Compound, Symmetry, Method, Calculated Eg (direct) [eV]
Li2ScCuAs2, P3m1, hybrid DFT (HSE06), 1.08
Sr₂Re₆S₁₁, "R-3c, no. 167", hybrid DFT (HSE06), 2.23